| compound | system | functional | remark | E_ads of the reactant prior to reaction (more negative = stronger binding) [eV] | reaction energy referenced to the separated reactants [eV] |
|---|---|---|---|---|---|
| amorphous SiO2 bearing 1.4 free OH groups per nm² | ligand transfer O* + POCl3 → O-POCl2* + Cl*, which hands Cl to a top Si atom (originally bonded to 4 O), 1.45 nm^2 surface supercell | r²SCAN+rVV10 | not checked against measurements; one patch of a glass that a learned potential made; the site is in a strained three-membered ring; the surface is metastable, as it has a lower form | -0.83 | -2.06 |